Simulation summary

- ordered ZrSi0.5Ge1.5 (space group No. 38): PBEsol calculated VBM–CBM gap 0.00 eV
- δ′-NbN (space group P63/mmc): HSE06 calculated VBM–CBM gap 0.00 eV; vs experimental value: NbN (δ, cubic, Fm-3m): band gap 0 eV (a metal, no gap)